HSE06 predicts that the V<sub>O</sub> defect in A-La<sub>2</sub>O<sub>3</sub> (O site with La coordination number 6 and average bond distance 2.73 Å, supercell moment 0 μB for charge +2, 1 μB for charge +1, metastable atomic arrangement for charge +2) (remark: the host also self-traps holes; such energies were too low in their lab check) has a vertical emission energy if radiative (hole capture at charge +1) of 2.22 eV and a vertical photoionization energy (hole release from charge +2) of 4.09 eV.
r²SCAN+rVV10 gives an unsupported (111) nanosheet comprising 5 cationic layers of m-Hf<sub>0.5</sub>Zr<sub>0.5</sub>O<sub>2</sub> (P21/c) (alternating Hf/Zr planes, 4 extra O in peroxide form per face per 49 Å² cell) (remark: not checked against measurements; the k-mesh can miss a band edge) an ionisation energy (face with the higher vacuum level) of 7.28 eV, an ionisation energy (face with the lower vacuum level) of 7.14 eV, an electron affinity (face with the higher vacuum level) of 4.24 eV, an electron affinity (face with the lower vacuum level) of 4.09 eV and a theoretical band gap (counting any surface states) of 3.0 eV.
scalar-relativistic PBE0 gives the P + Ca system (two neutral atoms in free space) (lowest state found, impact parameter b = 0, vs. E<sub>cm</sub>) (remark: not checked against measurements) a distance of closest approach (at 1000 eV) of 0.4408 Å and a distance of closest approach (at 3000 eV) of 0.2824 Å.
optB88-vdW on rev-vdW-DF2 geometries gives an ordered monolayer of the thiol C11H24OS (R-SH → RS* + H*, R = 11-hydroxyundecyl, H* on a surface anion) on clean monoclinic HfO<sub>2</sub>(001) (grafting density 3.79 molecules/nm², 1 per simulation cell) (remark: not checked against measurements) a reaction energy per molecule (from the uncoated surface and the gas, negative if favourable) of -2.88 eV.
ωB97M-V//PBE0-D3(BJ) gives the gas-phase reaction P(NEt2)3 → PH(NEt2)2 + EtN=CHMe (remark: not checked against measurements) a reaction enthalpy at 298 K of 92.7 kJ/mol, a Gibbs energy of reaction at 298 K and 1 bar of 29 kJ/mol, a Gibbs energy of reaction at 500 K and 1 bar of -16 kJ/mol and a Gibbs energy of reaction at 700 K and 1 bar of -61 kJ/mol.
r2SCAN predicts that Os on Zr's site in monoclinic ZrO2 [P21/c] (net spin 1 μB at charge +3 and 2 μB at charge +2) has a mass-weighted displacement ΔQ between the charge states (+3/+2) of 1.66 amu^½ Å and a largest displacement of an atom between the charge states (+3/+2) of 0.10 Å.
r²SCAN-D4//ωB97X-D3(BJ) gives the gas-phase dissociative ionization e⁻ + GeCl(NMe2) → Ge(NMe2)⁺ + Cl + 2 e⁻ (remark: not checked against measurements) a thermochemical threshold energy at 0 K of 10.78 eV.
ωB97M-V//ωB97X-D3(BJ) predicts that an intermediate in the gas-phase ligand metathesis AlCl3 + Al(C2H5)3 → Al(C2H5)Cl2 + Al(C2H5)2Cl (on the singlet surface, new bonds made with the old ones still present) (remark: not checked against measurements) has an enthalpy at 298 K relative to the separated reactants of -124.1 kJ/mol.
HSE06 on r²SCAN geometries predicts that a Ga atom (bonded to 4 O; 3.37 Å from the defect) at an O vacancy (charge 0; the missing O was bonded to 2 In and 2 Zn; nearest metals In at 1.7 Å, Zn at 1.9 Å, In at 2.1 Å, Zn at 2.1 Å and Ga at 3.4 Å) in low-density non-crystalline InGaZnO<sub>4</sub> (mass density 5.24 g/cm³) (remark: such values missed their lab check; a learned potential made the glass) has a quadrupole coupling C_Q of ⁷¹Ga of 24.2 MHz.
LAK on r²SCAN geometries predicts that an O atom (bonded to 4 In; 3.39 Å from the defect) at interstitial H (charge -1; as a hydroxyl; nearest metals In at 2.3 Å, In at 2.6 Å, In at 2.7 Å, In at 2.8 Å and In at 3.0 Å) in amorphous In<sub>2</sub>O<sub>3</sub> (remark: such values missed their lab check; a learned potential made the glass; it may ionize in a larger cell; metals trap two of the electrons, and in HSE06 such forms are almost never as stable as charge +1; includes a lasting rearrangement of the glass; the sign means little, as η is near 1) has a quadrupole coupling C_Q of ¹⁷O of -1.95 MHz.
RPBE gives Zn solute atom at the Σ3 (112) symmetric tilt grain boundary about [1-10] in fcc Cu (solute concentration at the boundary of 1 atom/0.63 nm²) (remark: only its sign in r2SCAN was checked against measurements) a Rice-Wang change in the work of separation per solute atom (negative if embrittling) (solute at its most stable site on either fracture surface) of -0.19 eV.
HSE06 predicts that a stack of monoclinic HfO2(001) between TaC(001) electrodes (interface 1) (remark: one small model of the interface; this method failed its lab check) has an electron barrier from the Fermi level to the oxide's CBM of 0.86 eV.
PBEsol predicts that the bcc W(110) / 1 atomic plane of bcc Mo(110) / bcc W(110) junction (listed from the bottom up, strained by up to 0.4%, close-packed rows parallel) (remark: the same calculation in r2SCAN missed its lab check; an idealized interface) has a work of adhesion (between the Mo and the upper W) of 6.78 J/m².
ωB97M-V//PBE0-D3(BJ) gives gaseous [FeBr2]2 (remark: spin-contaminated; a ground state's spin is unsure) a ground-state spin multiplicity of 1.
r²SCAN+rVV10 predicts that one N2 molecule in amorphous Al2SiO5 (at one cell's lowest site, centred 2.71 Å from the nearest atom of the undisturbed glass, closest contact N to Al 2.34 Å) (remark: not checked against measurements; a learned potential made the glass) has a solution energy (from the free gas, negative if bound) of -0.38 eV and a zero-point correction to the solution energy of 0.05 eV.
HSE06 gives oxygen vacancy near the a-HfO<sub>2</sub>/a-Al<sub>2</sub>O<sub>3</sub> interface (1.0 Å deep in the a-Al<sub>2</sub>O<sub>3</sub> layer measured from interface 2, bonded to 2 Al and 1 Hf) (remark: one site in one model; not converged with the cell's size; a lower structure may be missing; this method missed its lab check) a transition level above valence band of amorphous HfO2 (+2/0) of 3.77 eV, a transition level below conduction band of amorphous HfO2 (+2/0) of 1.78 eV, a transition level above valence band of amorphous Al2O3 (+2/0) of 3.57 eV and a transition level below conduction band of amorphous Al2O3 (+2/0) of 1.87 eV.
r²SCAN+rVV10 gives Hf adsorbed on free-standing single-layer 2H-MoS<sub>2</sub> (remark: the same atoms are lower as another defect; such values missed their lab check) a transition level above valence band (0/-1) of 2.05 eV, a transition level below conduction band (0/-1) of -0.28 eV and a transition level relative to the vacuum level (0/-1) of -4.11 eV.
HSE06 gives a vacancy of Ga in wurtzite GaN [P63mc] (charge -2, spin 1/2, about Cs symmetry, nucleus: Ga with 4 N at 1.95 to 1.96 Å, 3.49 Å from the atom with the most spin) (remark: the isotropic part lacks core polarization) an isotropic ⁶⁹Ga hyperfine coupling a of -7.35 MHz and an axial ⁶⁹Ga hyperfine coupling b (A∥ = a + 2b) of 0.46 MHz.
HSE06 gives the (N<sub>O</sub>–N<sub>O</sub>) defect complex in alpha-Al<sub>2</sub>O<sub>3</sub> [R-3c, no. 167] (charge +2, spin 1, about C1 symmetry, nucleus: Al with 5 O at 1.85 to 1.97 Å and 1 N at 2.01 Å, 2.79 Å from the atom with the most spin) (remark: the isotropic part lacks core polarization) a principal ²⁷Al hyperfine value (smallest in size) of 23.4 MHz, a principal ²⁷Al hyperfine value (middle in size) of 23.7 MHz and a principal ²⁷Al hyperfine value (largest in size) of 36.1 MHz.
CCSD(T)//ωB97X-D3(BJ) predicts that the gas-phase dissociative ionization e⁻ + GeH2(iPr) → GeH(iPr)⁺ + H + 2 e⁻ (remark: not checked against measurements) has a thermochemical threshold energy at 0 K of 10.47 eV.
r²SCAN ΔSCF on r²SCAN+rVV10 geometries gives a surface N atom (bonded to 2 H and Si, and to Hf of the adsorbate; donating 2 H bonds to N; level with the adsorbate-free surface's top heavy atom; one of 2 alike) beside the adsorbed product of the step Hf-N-H* + AlMe3 → Hf-N-AlMe2* + CH4 (earlier: HfCl4 binds at N-H and loses Cl as HCl, then NH3 replaces the grafted group's Cl with NH2, releasing HCl (three times)) on β-Si<sub>3</sub>N<sub>4</sub>(0001) slab terminated by 6.0 NH<sub>2</sub> and 6.0 NH per square nanometer of surface (adsorbed at a surface density of 0.67 × 10¹⁴ per cm²) (remark: its lab check passed, but had no case like this; the product may have lower forms) a core-level N 1s binding energy (from the vacuum level of the adsorbate-free surface, calibrated to one measured line) of 401.90 eV, a core-level N 1s binding-energy shift (relative to the substrate's own line) of 1.48 eV, an initial-state part of the N 1s shift (relative to the substrate's own line) of 0.82 eV and a final-state (screening) part of the N 1s shift (relative to the substrate's own line) of 0.66 eV.
r2SCAN gives an In atom (neighbours O at 2.16, 2.17, 2.20, 2.21, 2.28 and 2.29 Å; nearest metal Zn at 3.09 Å; 4.8 Å from the defect) at an O vacancy (charge +1; the missing O was bonded to 1 Ga and 2 Zn; nearest metals Ga at 1.8 Å, Zn at 2.0 Å, Zn at 2.8 Å, Zn at 3.0 Å and Zn at 3.3 Å) in amorphous 2:1:1 indium-gallium-zinc oxide (remark: a learned potential made the glass; this form is never the stable one in HSE06) a net s spin on the atom (in its PAW sphere) of 0.001 electrons, a net p spin on the atom (in its PAW sphere) of 0.001 electrons and a net d spin on the atom (in its PAW sphere) of 0.001 electrons.
harmonic transition-state theory on RPBE//rev-vdW-DF2 gives the reaction Ru(hfac)2* → Ru(CF3C(O)CC(CF3)O)(hfac)* + H* on Ru(0001) (hfac: hexafluoroacetylacetonate) a log10 of the forward rate constant in s⁻¹ (200 °C) of 3.7, a log10 of the forward rate constant in s⁻¹ (300 °C) of 5.5, a log10 of the forward rate constant in s⁻¹ (400 °C) of 6.7 and a log10 of the backward rate constant in s⁻¹ (300 °C, per site at unit coverages) of 2.2.
rev-vdW-DF2 gives an adatom of H on free-standing monolayer 1T-SnSe2 (remark: a shallow level, mostly set by the cell's size; depends on the cell's size; such values missed their lab check) a transition level above valence band (+1/0) of 0.40 eV, a transition level below conduction band (+1/0) of 0.31 eV and a transition level relative to the vacuum level (+1/0) of -5.77 eV.